First-principles data

Crystal & Symmetry & System & Theory & Remark & Lowest zone-center optical phonon frequency (negative if imaginary) [cm⁻¹] \\
\hline
AsGaS2Te & #44 & - & PET-MAD-S 1.6 (machine-learned potential) & doubtful: it relaxed to a cell whose proportions differ from the given one's by over 8% & -188.2 \\
L12 PtNi3 & Pm-3m & - & PET-OMat-S (machine-learned potential) & - & 152.9 \\
Zn$_3$SSe$_2$ & #119 & - & PET-OMat-S (machine-learned potential) & - & 65.67 \\
2H delafossite CuInO$_2$ & - & +3.6% equibiaxial strain in (0001) & DFT-PBE & - & 35.94 \\
CoCu$_5$ & #123 & - & MACE-MPA-0 (machine-learned potential) & - & 84.20 \\
AuInTe2 & R-3m & - & DFT-PBEsol & - & 51.51 \\
cubic BaSnO$_3$ & #221 & ε_[111] = +0.5%, uniaxial & DFT-PBEsol & - & 121.1 \\
NbSiC$_2$ & #160 & - & DFT-PBEsol & - & 136.7 \\
wurtzite InSb & - & +2% equibiaxial strain in (10$\bar{1}$0) & DFT-PBE & - & 31.76 \\
L12 MgAg$_3$ & - & - & DFT (LDA) & - & 111.3 \\
Cd$_4$S$_3$Se & #25 & +1.6% equibiaxial strain in (001) & DFT (r2SCAN) & - & 43.62 \\
AlBN$_2$ & #156 & -3% equibiaxial strain in (0001) & PET-OMAD-S (machine-learned potential) & - & 164.5 \\